Compound; Case; Functional; Remark; n-type SBH (polarization away from the interface) [eV]; Electron Schottky barrier height with polarization pointing toward the interface [eV]; Hole barrier Φh at the interface with negative bound polarization charge [eV]; Schottky barrier for holes ΦBp (P toward the contact) [eV]
short-circuited W(110)/Pca2_1-Hf0.5Zr0.5O2(001)/W(110) heterostructure; 8 cation planes thick, ordered alloy, bcc W strained to fit the film, abrupt single-domain model, polarization counted from cubic fluorite, with Hf in place of all the outermost cations at its top interface, polarized away from the top interface; LDA on r²SCAN+rVV10 geometries; the same calculation in HSE06 missed its lab check; 1.18; 1.70; 2.82; 2.30
short-circuited TiN(111)/Pca2_1-Hf0.5Zr0.5O2(001)/TiN(111) heterostructure with each electrode terminated by its Ti plane; N = 8 cation planes, ordered alloy, strained rock-salt TiN fitted to the film, atomically sharp single-domain model, polarization referenced to cubic fluorite, Al replacing the electrode metal in the plane touching the top interface, polarization directed away from the top interface; HSE06 band edges on the r²SCAN+rVV10 line-up; "this method missed its lab check; the film became distorted at an interface"; 1.23; 0.80; 4.50; 4.94
a shorted capacitor of polar (Pca21) Hf0.5Zr0.5O2 (001) between RuAl(110) electrodes; 10 cation planes thick, ordered alloy, CsCl-type RuAl strained to fit the film, abrupt single-domain model, polarization counted from cubic fluorite; r²SCAN+rVV10; the same calculation in HSE06 missed its lab check; 1.65; 1.69; 2.96; 2.92
a shorted capacitor of polar (Pca21) Hf0.5Zr0.5O2 (111) between Ir(111) electrodes; 6 cation planes thick, ordered alloy, fcc Ir strained to fit the film, abrupt single-domain model, polarization counted from cubic fluorite, with 1/2 F added for each outermost cation at its top interface, polarized away from the top interface; LDA on r²SCAN+rVV10 geometries; the same calculation in HSE06 missed its lab check; 1.98; 1.95; 1.98; 2.01